Calculated properties

According to r²SCAN on HSE06 geometries, the Si–Nb complex (SiZr–NbZr) in monoclinic zirconium oxide (charge 0, spin 1/2, about C1 symmetry, nucleus: Zr with 7 O at 2.03 to 2.31 Å, 3.94 Å from the atom with the most spin) (remark: hardly checked against measurements for such a metal; the isotropic part lacks core polarization; in a test radical the isotropic part was over 25% off the all-electron value) has a ⁹¹Zr anisotropic hyperfine coupling constant b (A∥ = a + 2b) of -0.54 MHz.
At the binary-encounter-Bethe (BEB) theory on G0W0 levels//ωB97X-D3(BJ) level, gaseous Ta(NH2)4 (name: tetraamidotantalum) (remark: not checked against measurements) shows a total ionisation cross section σ_ion for 50 eV electrons of 17.8 Å², a total ionisation cross section σ_ion for 70 eV electrons of 18.5 Å², a total ionisation cross section σ_ion for 100 eV electrons of 17.9 Å², a total ionisation cross section σ_ion for 200 eV electrons of 14.1 Å², a total ionisation cross section σ_ion for 500 eV electrons of 8.27 Å² and a total ionisation cross section σ_ion for 1000 eV electrons of 5.01 Å².
At the RPBE//rev-vdW-DF2 level, the reaction SiH3Cl* → SiH3* + Cl* on Si-terminated tetragonal MoSi2(112) precovered with 9.7 CO per nm² (1.24 nm² cell) (remark: the surface itself rearranges; the layer rearranges into a lower form than its reference; an adsorbed state may be short-lived; the layer has a lower arrangement that the search missed; counts from the reactant's rearranged layer; the top may be too high, as its layer is in a higher form than the reactant's; may include a further rebuilding of the surface; only an estimate, as no saddle converged; the reactant is unbound in this method, so this means little) shows an activation energy from the adsorbed reactant of 2.68 eV.
At the DFT (r2SCAN) level, an In atom (with a share of the trapped electrons; neighbours O at 2.09, 2.11 and 2.25 Å; nearest metal In at 2.89 Å; 1.64 Å from the defect) at an O vacancy (charge 0; the missing O was bonded to 3 In; nearest metals In at 1.6 Å, In at 1.9 Å, In at 2.3 Å, In at 3.3 Å and In at 3.5 Å) in amorphous In-Ga oxide (In:Ga = 2:1) (remark: not checked against measurements; a learned potential made the glass; with the core hole its sign may differ) shows an initial-state contribution to the In 1s binding energy shift from the average over In atoms in the defect-free film of 0.26 eV and an initial-state In 1s core-level shift (CLS) from the same atom's binding energy in the pristine structure of 0.18 eV.
At the hybrid DFT (HSE06) level, substitutional P on the Mg site (PMg) in normal spinel magnesium aluminium oxide shows a d_min(P–O), q = -1 of 1.96 Å and a P displacement from the ideal lattice site, charge state -1 of 0.59 Å.
At the transition-state theory on ωB97M-V//r²SCAN+rVV10 level, the reaction SiH3* → SiH2* + H* (further dissociation; following SiH3(NiPr2) → SiH3* + NiPr2*; the grafted Si is bonded to one O of the surface) on α-Al2O3(0001) with no adsorbates (slab model with a 1.37 nm² lateral cell) (remark: not checked against measurements) shows a log10 of the rate constant in s⁻¹ at 100 °C of 7.2, a log10 of the rate constant in s⁻¹ at 200 °C of 8.3, a log10 of the rate constant in s⁻¹ at 300 °C of 8.9 and a log10 of the rate constant in s⁻¹ at 400 °C of 9.4.
At the PBEsol on r²SCAN geometries level, vacancy-mediated Na diffusion in dinickel silicide (Ni2Si) (No. 62) (replacing nickel, paired with a nickel vacancy, b the shortest and c the longest axis) (remark: not checked against measurements; activation energies built on it missed their lab check) shows a migration barrier E_m (∥ [100]) of 1.58 eV, an upper estimate of the hopping barrier for two-dimensional migration within the (001) plane of 1.73 eV, an upper bound on the migration barrier for three-dimensional diffusion of 1.90 eV and a highest transition-state energy among the impurity hops, referenced to the ground-state impurity–vacancy complex of 1.07 eV.
According to rev-vdW-DF2, the band of the bend of OH bonded to Hf and Si (one mode per cell) at the reacting site after the step O-HfCl3* + Me2NNH2 → O-HfCl2(NHNMe2)* + HCl (earlier: HfCl4 binds at O-H and loses Cl as HCl) on (101)-oriented alpha-cristobalite SiO2 with 4.9 Q3 Si-OH surface sites per nm² (computational cell 1.6 nm² in area) (remark: not checked against measurements; the product may have lower forms) has an infrared band strength per cell for out-of-plane polarisation of 15 km/mol.
At the r²SCAN+rVV10 level, a surface Rh atom (bonded to 9 Rh, and to C and Ru of the adsorbate; 0.3 Å above the adsorbate-free surface's top heavy atom) beside intact adsorbed RuCp2 on pristine Rh(111) (surface coverage 1.01 nm⁻²) (remark: partly dissociated, with a bond stretched by over 18%; at best metastable, as a reacted form is lower) shows a shortest Rh–Rh bond of 2.67 Å, a Rh-Rh bond length (max) of 2.87 Å, a bond length between surface Rh and adsorbate C of 2.13 Å and a bond length between surface Rh and adsorbate Ru of 2.85 Å.
At the DFT (r2SCAN) level, Cr(i) diffusion in trimolybdenum silicide (Mo3Si) (No. 223) (remark: not checked against measurements) shows an E_m (3D) of 0.82 eV and a solution energy at the highest saddle point, relative to bulk Cr of 7.03 eV.
According to DFT (r2SCAN), an O atom (bonded to 4 Zn; 2.92 Å from the defect) at an O vacancy holding two H (charge +2; as one H on metal and a hydroxyl; the missing O was bonded to 4 Zn; nearest metals Zn at 1.9 Å, Zn at 2.0 Å, Zn at 2.2 Å, Zn at 2.4 Å and Zn at 2.7 Å) in In-Zn-O in the amorphous phase (In:Zn at. ratio 1:5) (remark: such values missed their lab check; a learned potential made the glass) has a C_Q (e²qQ/h) of ¹⁷O of 2.59 MHz and an asymmetry parameter η of the electric field gradient tensor of 0.76.
At the r²SCAN on HSE06 geometries level, the Na–Ag complex (NaZn–AgZn) in wurtzite zinc monoxide (charge 0, spin 1, about Cs symmetry, nucleus: Zn with 4 O at 1.95 to 1.96 Å, 3.35 Å from the atom with the most spin, mean of 2 alike) (remark: the sign means little, as η is near 1) shows a ⁶⁷Zn quadrupolar coupling constant C_Q of 5.72 MHz.
According to harmonic transition-state theory on rev-vdW-DF2, the reaction H2O2* → OOH* + H* on Mo(110) precovered with 12.5 CO per nm² (1.12 nm² cell) (remark: this method missed its lab check on clean surfaces' barriers; the barrier may be far too high, as the path may not begin at the reactant's lowest pose; any barrier to entering the layer is left out; only an estimate, as no saddle converged; may be too fast, as any rise to the separated fragments isn't counted; a reactant or product has no intact minimum) has a log10 of the probability of reaction per impinging gas molecule at 300 °C, provided the layer does not block it of -3.3.
At the hybrid DFT (HSE06) level, the Cu–Al complex (Cu(i)–Al(Hf)) in monoclinic hafnium dioxide (charge state -1, total spin 1/2, approximate point group C1) (remark: this charge is never the stable one) shows a spin population summed over all Al atoms of 0.00 electrons, a spin population summed over all Cu atoms of 0.26 electrons, a spin population summed over all Hf atoms of 0.38 electrons and a spin population summed over all O atoms of 0.36 electrons.
At the r²SCAN ΔSCF on r²SCAN+rVV10 geometries level, a surface O atom (bonded to H and 3 La; 0.5 Å above the adsorbate-free surface's top heavy atom) beside reacted H2S (split into SH (on La) and H (on O)) on bare hexagonal La2O3(0001) (coverage 0.83 per nm²) (remark: its lab check passed, but had no case like this; the substrate's O line converged slowly; other products may be lower) shows an O 1s initial-state shift vs. the substrate line of 1.48 eV.
At the ωB97M-V//ωB97X-D3(BJ) level, the association complex formed by InHF2 and AlH3 in the gas phase before they exchange ligands to yield InH2F and AlH2F (in the singlet electronic state) (remark: not checked against measurements) shows an enthalpy change from the free reactants at 298 K of -65.2 kJ/mol.
According to HSE06 on r²SCAN geometries, an O atom (bonded to 1 In and 2 Ga; 3.43 Å from the defect) at an O vacancy holding one H (charge -1; as H on metal; the missing O was bonded to 2 Ga and 1 Zn; nearest metals Ga at 1.5 Å, Ga at 1.5 Å, Zn at 2.1 Å, Zn at 3.5 Å and Zn at 3.6 Å) in amorphous oxide with a metal composition of In:Ga:Zn = 1:4:1 (remark: such values missed their lab check; a learned potential made the glass; metals trap two of the electrons, and in HSE06 such forms are almost never as stable as charge +1) has a C_Q (e²qQ/h) of ¹⁷O of 5.17 MHz.
According to r²SCAN+rVV10 on rescaled r²SCAN geometries, Cl in an interstitial position (Cl(i)) in dipalladium silicide (Pd2Si) (No. 189) (Cl2 partial pressure of 1 bar, provided no compound precipitates) (remark: not checked against measurements) has a log₁₀ c_eq (dissolved Cl atoms per host atom, T = 100 °C) of -33.4, a log₁₀ c_eq (dissolved Cl atoms per host atom, T = 400 °C) of -20.6 and a log₁₀ c_eq (dissolved Cl atoms per host atom, T = 800 °C) of -14.6.
According to DFT (r2SCAN), an O atom (bonded to 3 In and 1 Zn; 3.68 Å from the defect) at interstitial H (charge -1; as a hydroxyl; nearest metals Zn at 2.5 Å, Zn at 2.6 Å, Zn at 2.6 Å, In at 2.7 Å and In at 2.8 Å) in In-Zn-O in the amorphous phase (In:Zn at. ratio 2:1) (remark: such values missed their lab check; a learned potential made the glass; it may ionize in a larger cell; metals trap two of the electrons, and in HSE06 such forms are almost never as stable as charge +1) has a C_Q (e²qQ/h) of ¹⁷O of -2.00 MHz and an asymmetry parameter η of the electric field gradient tensor of 0.63.
At the rev-vdW-DF2 level, an ordered monolayer of the carboxylic acid C13H26O2 (R-COOH → RCOO* + H*, R = dodecyl, H* on a surface anion) on uncovered (110) surface of TiO2 with the rutile structure (molecular coverage 2.61 nm⁻², 1 per periodic cell) (remark: this kind of calculation missed its lab check; sensitive to the slab's thickness) shows a coating thickness t (highest atom of the surface before coating to highest atom of the monolayer, H ignored) of 9.0 Å.
At the HISS level, the vacancy–Li complex (VO–LiGa) in beta-gallia (O site: 3-fold Ga coordination, mean distance 1.91 Å, Ga site: 6-fold O coordination, mean distance 2.00 Å, net moment 1 μB (q = -1) and 0 μB (q = -2), metastable geometry for q = -2) (remark: one charge is never the lowest (negative U); such values missed their lab check) shows an E_rel (q = -1, from the q = -2 geometry) of 2.18 eV and an E_rel (q = -2, from the q = -1 geometry) of 1.53 eV.
According to r²SCAN on r²SCAN+rVV10 geometries, an F atom (bonded to Si of the surface; one of 2 alike) of reacted WF6 (split into F4W (on N) and 2 × F (on Si)) on β-Si3N4 (10-10) surface without adsorbates (surface coverage 0.76 nm⁻²) (remark: other products may be lower) has a ground-state Bader charge of F of -0.84 e, a Bader charge on core-ionised F, counting the hole's positive charge of -0.01 e and an adsorbate Bader electron gain in the core-hole state (overstates charge transfer) of 0.18.
At the DFT (r2SCAN) level, an O atom (bonded to 2 In and 1 Ga; 2.35 Å from the defect) at an O vacancy (charge 0; the missing O was bonded to 2 In, 1 Ga and 1 Zn; nearest metals Zn at 1.6 Å, Ga at 1.7 Å, In at 2.4 Å, In at 2.6 Å and In at 3.5 Å) in amorphous oxide with a metal composition of In:Ga:Zn = 2:3:1 (remark: not checked against measurements; a learned potential made the glass; with the core hole its sign may differ) shows an initial-state contribution to the O 1s binding energy shift from the average over O atoms in the defect-free film of 0.19 eV and an initial-state O 1s core-level shift (CLS) from the same atom's binding energy in the pristine structure of 0.20 eV.
According to DFT (r2SCAN), an O atom (bonded to 1 In, 1 Ga and 2 Zn; to 1 In, 1 Ga and 1 Zn without the defect; 3.41 Å from the defect) at an O vacancy (charge 0; the missing O was bonded to 1 In, 1 Ga and 2 Zn; nearest metals In at 1.6 Å, Ga at 1.9 Å, Zn at 2.1 Å, Zn at 2.1 Å and Zn at 3.5 Å) in amorphous oxide with a metal composition of In:Ga:Zn = 1:3:6 (remark: such values missed their lab check; a learned potential made the glass) has a C_Q (e²qQ/h) of ¹⁷O of 3.57 MHz and an asymmetry parameter η of the electric field gradient tensor of 0.55.